GaSb (space group F-43m), (111) CTB, rotational twin, out-of-plane strain of −3%, with the work done against the resulting stress, held constant, included by r²SCAN -> normal displacement across the fault (positive for expansion) 0.022 angstrom, fault-induced potential step ΔV (electron potential energy), crossing towards the cation face -0.006 eV
HfO2(-111) (monoclinic, clean surface), Ru atom (bonded to 10 C) of intact adsorbed Ru(EtCp)2, at a coverage of 0.76/nm² by PBEsol ΔSCF on r2SCAN+rVV10 geometries (remark: not checked against measurements; less sure for a transition metal in a compound) -> core-level Ru 3d5/2 binding-energy shift (relative to Ru bonded to 10 C in gaseous Ru(EtCp)2) 0.07 eV
BaPdAs2 (space group Cmcm), geometry optimized at the r²SCAN level, axis convention c < a < b by r2SCAN+SOC -> G/A (ballistic) across (111) 0.375 ×10¹⁵ S/m²
the aqueous cleavage of the Si-N bond of Si(NHSiH3)2(NH2)-NH2 (a cluster model of silicon nitride) by HF, 3 further explicit waters, etchant at 1 mol/L, an alternative to the lowest path found, associative path by DLPNO-CCSD(T)/CBS//B3LYP-D4 plus ωB97M-V/SMD solvation (remark: this method missed its lab check; ωB97M-V's Si-N barriers are far below those from measured etch rates) -> effective activation Gibbs energy at 25 °C (maximum rise above the lowest preceding minimum, reactants included) 20.7 kJ/mol
amorphous In-Ga-Zn oxide (In:Ga:Zn = 1:3:2), Zn atom (neighbours O at 1.85, 1.90 and 1.93 Å; nearest metal Ga at 3.11 Å; 2.38 Å from the defect) at interstitial H (charge +1; as a hydroxyl; nearest metals Zn at 2.4 Å, Ga at 2.4 Å, In at 2.7 Å, Zn at 3.1 Å and In at 3.1 Å) by r²SCAN (remark: such values missed their lab check; a learned potential made the glass) -> QCC C_Q for Zn-67 51.7 MHz, quadrupolar asymmetry parameter ηQ 0.36
gaseous Rh(CO)(NO), name: carbonyl(nitrosyl)rhodium by r2SCAN-D4//ωB97X-D3(BJ) (remark: not checked against measurements) -> vertical IP 8.69 eV, vertical first electron affinity 0.84 eV, E(neutral) − E(anion) at the anion's equilibrium geometry 1.58 eV
Al/Ta co-substituted rutile TiO2 (1 Al and 1 Ta per 8 f.u., each replacing one Ti), lowest-energy configuration found, (110) film epitaxially strained to SnO2, space group Cm, axes of the ideal rutile cell with a ≤ b by PBEsol on r2SCAN+rVV10 geometries (remark: this method missed its lab check; functionals give different space groups; for one orientation of the dopants) -> clamped-ion permittivity ε∞,a 6.28, b-axis optical permittivity 6.28, ε^∞_cc 6.66
amorphous Si44N62H26 (a model of SiN:H at 20 at.% H concentration), one Ar atom, at the minimum-energy site of one simulation cell, centre 2.19 Å from the closest atom of the guest-free glass, closest contact Ar···H = 2.46 Å by rev-vdW-DF2 on r2SCAN+rVV10 geometries (remark: not checked against measurements; the glass is a bond-switching model) -> incorporation energy E_inc (free-gas reference, negative means bound) 0.30 eV
gaseous Mo(Me-amd)2⁺, quartet, cation of: bis(N,N'-dimethylacetamidinato)molybdenum by ωB97M-V//ωB97X-D3(BJ) (remark: the doublet is spin-contaminated, so the true gap may differ much) -> electronic energy difference E(doublet) − E(quartet) 0.25 eV
isolated neutral He–Lu diatomic system, Lu → He (at rest), vs. E_lab, classical scattering on the repulsive part of V(r), lowest state found by scalar-relativistic r2SCAN (remark: not checked against measurements) -> nuclear contribution to the stopping cross section at 4471 eV 336 eV Å², nuclear contribution to the stopping cross section at 13414 eV 516 eV Å², nuclear contribution to the stopping cross section at 44713 eV 738 eV Å², nuclear contribution to the stopping cross section at 134140 eV 897 eV Å²
Cl elimination from adsorbed cyclo[CH(SiCl3)CHCHCHCH] to adsorbed cyclo[CH(SiCl2)CHCHCHCH] plus adsorbed Cl on the Si-terminated NbSi2(10-12) surface by optB88-vdW//rev-vdW-DF2 (remark: not checked against measurements) -> energy of reaction with all species adsorbed separately -0.82 eV
substitutional C at the Si site near the interface between SiO2 and the polar faces of 4H-SiC, Si-terminated (0001) 4H-SiC/SiO2 interface 1, site 3.2 Å from it on the 4H-SiC side, bonded to 4 C by HSE06 (remark: one site in one model; shallow levels aren't counted) -> equilibrium defect charge for any Fermi-level position in the band gap of 4H-SiC 0.00 e
dissociation of IF7 into IF6 and F in the gas phase by B2GP-PLYP-D3(BJ)//ωB97X-D3(BJ) (remark: not checked against measurements) -> 0 K bond dissociation energy 1.40 eV
amorphous In-Ga-Zn oxide (In:Ga:Zn = 2:2:1), 28 In atoms, defect-free, quenched sample 7 by r²SCAN (remark: not checked against measurements; a learned potential made the glass) -> average initial-state In 1s binding energy shift of the 9 atoms coordinated by 5 O, relative to the average over all In atoms 0.01 eV, average initial-state In 1s binding energy shift of the 18 atoms coordinated by 6 O, relative to the average over all In atoms -0.05 eV
a (101) superlattice of rutile TiO2 and GeO2, 2 and 1 cation planes in turn, stress-free, space group P21/c, the ideal rutile cell's axes by PBEsol on r2SCAN+rVV10 geometries (remark: this method missed its lab check) -> clamped-ion permittivity ε∞,a 5.96, b-axis optical permittivity 6.13, ε^∞_cc 7.04
an isolated pair of neutral Lu and Hf atoms, lowest electronic state found, spin-unrestricted by scalar-relativistic ωB97M-V (remark: unlike r2SCAN's) -> number of spin-up minus spin-down electrons with the atoms 0.45 Å apart 3, number of spin-up minus spin-down electrons with the atoms 1.6 Å apart 1, number of spin-up minus spin-down electrons with the atoms 2.4 Å apart 3
reaction Rh(acac)(CO)2* → Rh(CH3C(O)CHC(CH2)O)(CO)2* + H* on Rh(111) precovered with 6.4 CH3 per nm², 1.57 nm² cell, acac: acetylacetonate by rev-vdW-DF2 (remark: this method missed its lab check on clean surfaces' barriers; the barrier may be too high, as the path starts above the reactants' lowest state) -> reaction barrier measured from the adsorbed reactant 1.29 eV, transition-state energy referenced to the vapor-phase reactant -1.23 eV, ΔETS relative to the clean surface (gas-phase reference for both) 1.69 eV
OH-terminated amorphous TiO2 (4.1 OH nm⁻²), ethanol adsorbed, 1.46 nm² surface unit cell, gas-phase pressure of 10 Pa by transition-state theory on optB88-vdW//r2SCAN+rVV10 (remark: not checked against measurements; one patch of a glass that a learned potential made) -> common logarithm of the fraction of sites occupied by the intact molecule at equilibrium at 250 °C, disregarding reactions -3.0
the gas-phase dissociative ionization e⁻ + CoH(CO) → CoH⁺ + CO + 2 e⁻ by ωB97M-V//ωB97X-D3(BJ) (remark: not checked against measurements) -> thermodynamic energy threshold E_thr at 0 K 9.30 eV
vacuum-separated Hf0.5Zr0.5O2 (001) slab containing 6 cation planes and constructed from the non-centrosymmetric orthorhombic structure (space group Pca2_1), polar axis c, Hf and Zr in alternate planes, at -3% biaxial strain, bare, faces named by its polarization as cut by r2SCAN+rVV10 (remark: not checked against measurements; the film left that phase as it relaxed, and what it became depends on the search) -> effective coordination number (ECoN) of cation layer 1 from the positive polar face 4.7, effective coordination number (ECoN) of cation layer 2 from the positive polar face 5.8, effective coordination number (ECoN) of cation layer 3 from the positive polar face 6.2, effective coordination number (ECoN) of cation layer 4 from the positive polar face 6.2, effective coordination number (ECoN) of cation layer 5 from the positive polar face 5.8, effective coordination number (ECoN) of cation layer 6 from the positive polar face 4.7
(110)-oriented silicon with hydrogen surface termination outside the reaction site, band of the Si-H stretch of SiH bonded to Ge (one mode per cell) at the reacting site after the step SiH2Cl* → SiH* + HCl(g) (at two bonded surface atoms (Ge-SiH2Cl and Ge-H)), slab model with a cell area of 1.3 nm² by rev-vdW-DF2 (remark: the product may have lower forms) -> average length of the stretching bonds 1.539 angstrom
4-hydroxypent-3-en-2-one (acetylacetone enol) adsorbed on the bare GaN (10-10) facet, adsorbed as the whole molecule, 1.01 per square nanometre by r2SCAN+rVV10 (remark: at best metastable, as a reacted form is lower in r2SCAN+rVV10) -> largest Δd(O-H) on adsorption -0.028 angstrom
initially bare TiN(100), then modified (N replaced by 3 F: 1.4 per nm²), recoil ejection of F from the surface, fluorine at the very top of the slab, attached through 1 F–Ti bond, recoiling perpendicularly outward, 0 K, 0.71 nm² cell by r²SCAN -> F–Ti distance (bond to the surface, before recoil) 1.83 angstrom, initial Bader charge of the F recoil atom -0.69 e, pre-recoil average Bader net charge of the titanium atoms bonded to it 1.96 e
hydroxylated rutile SnO2(110), with 4.7 terminal OH and 4.7 bridging OH per nm², reaction O-InMe2* + H2O → O-InMe(OH)* + CH4 (co-reactant's ligand exchange; following O-H* + InMe3 → O-InMe2* + CH4; the grafted In is bonded to one O and one OH of the surface), 1.29 nm² cell by r2SCAN+rVV10 (remark: sensitive to the slab's thickness) -> lower bound on the imaginary frequency of the transition state 1229 1/cm